DFT (r2SCAN) run on ordered Hg0.5Zn0.5S0.5Te0.5 (space group I212121, No. 24), -0.75% [001] uniaxial strain finished: strain energy per atom = 0.161 meV per atom, σ (uniaxial, tension positive) = -0.256 GPa